{"formula": "monoclinic HfO2", "sg": "P21/c", "case": "Os_Hf, charge 0, spin 1, about C1 symmetry, nucleus: O with 1 Os at 2.01 Å and 2 Hf at 2.11 to 2.16 Å, 2.01 Å from the atom with the most spin", "xc": "DD-PBE0 on HSE06 geometries", "¹⁷O hyperfine coupling (Axx + Ayy + Azz)/3 [MHz]": -1.79, "¹⁷O anisotropic HFCC A_aniso (A∥ = A_iso + 2A_aniso) [MHz]": -6.32, "nuclear quadrupole coupling constant of ¹⁷O [MHz]": -4.60, "∫(ρ↑ − ρ↓) dV over the atom's Voronoi cell [electrons]": 0.089}
{"formula": "low quartz (SiO2)", "case": "S_O–Ga_Si, in its lowest form at each charge", "xc": "DD-r2SCAN", "remark": "not checked against measurements", "Ω_rel at q = 0 [Å³]": 24.3}
{"formula": "the reaction Al(C2H5)3Cl* → Al(C2H5)2Cl* + C2H5* on Al/Cu-terminated η2-CuAl(001) (axes b < c < a)", "xc": "r2SCAN+rVV10//rev-vdW-DF2", "remark": "this method puts whole depositions too far uphill", "ΔE of reaction with adsorbates at infinite separation [eV]": -0.76}
{"formula": "the aqueous conversion of [Mn(C2H3O2)(H2O)5]²⁺ (octahedral, quintet, ligand bound by 1 carboxyl O) to [Mn(C2H4O2)(OH)(H2O)4]²⁺ (octahedral, quintet, ligand bound by 1 carboxyl O, protonated at carboxyl O)", "case": "balanced by liquid water; ligand, in any protonation state: acetate", "xc": "ωB97M-V/SMD//B3LYP-D4 with 12 explicit outer waters and a learned potential's vibrations", "remark": "not checked against measurements; unsure by about 10 kJ/mol", "ΔG° at 25 °C [kJ/mol]": 14.0}